RhMn2 (Cmcm) | r2SCAN (remark: metallic, and in good metals electrons carry most of the heat) | ratio of bulk modulus to shear modulus 1.68 | vl 5.34 km/s | transverse speed of sound 3.08 km/s | mean sound speed 3.42 km/s | Debye temperature 423 K | amorphous limit of the lattice thermal conductivity 1.1 W m⁻¹ K⁻¹
BiAu9Sr2 (R-3m) | r2SCAN | unscreened intraband plasma energy 3.74 eV | smallest principal Drude plasma energy ħω_p 3.28 eV | plasmonic quality factor −ε1/ε2 at 633 nm 0.45 | αs (opaque sample) 38 % | daylight transmittance of a 10 nm film 27 % | width of the hyperbolic frequency range 0.00 eV